{"formula": "cubic Ni₂TiO₄", "sg": "Fd3̄m, No. 227", "xc": "r2SCAN+U+rVV10", "volumetric mass density [g/cm³]": 5.27, "energy above the convex hull of competing phases [meV atom⁻¹]": 11}
{"formula": "hexagonal MoGaAl₄", "sg": "P6₃22, No. 182", "case": "spin-orbit: if heavy", "xc": "r2SCAN meta-GGA", "phonon-limited resistivity at 300 K along the most conductive direction (r2SCAN, with any spin-orbit correction) [uOhm cm]": 9.03, "resistivity anisotropy ρ_max/ρ_min (r2SCAN, with any spin-orbit correction)": 2.06, "phonon-limited resistivity at 77 K from the Ziman formula (r2SCAN, including any spin-orbit correction) [uOhm cm]": 0.92, "r2SCAN phonon-limited temperature coefficient of resistivity α at 300 K with any correction for spin-orbit coupling [% per K]": 0.410, "electron Drude lifetime τ_D at T = 300 K from r2SCAN, with spin–orbit correction if any [fs]": 31.4, "ω_p (r2SCAN + SOC correction, if any) [eV]": 3.78}